Calculated properties

orthorhombic CuGeO3 in #51, aluminum substitutional on copper, 1 out of 8 by rVV10 (remark: not the ground state) -> calculated HOMO-LUMO gap 0.000 eV
LaBiO3 in #148, neutral bismuth vacancy, supercell of 30 atoms by HSE12 -> calculated HOMO-LUMO gap 1.488 eV, total spin magnetic moment of the cell 1 μB, largest local magnetic moment (spin contribution) 0.175 μB
In3NP2 in #119 by TM -> calculated HOMO-LUMO gap 0.000 eV
In7NP6 in #8, tin substitutional on phosphorus (site 3 of 3), 1 out of 12 by MS-PBEl -> calculated HOMO-LUMO gap 0.000 eV